First-principles data

| Formula | Symmetry | Functional | ΔE_f [eV atom⁻¹] |
|---|---|---|---|
| Ta-Cu-Al compound Ta3Cu2Al3 | P3m1 | DFT (r2SCAN) | -0.03 |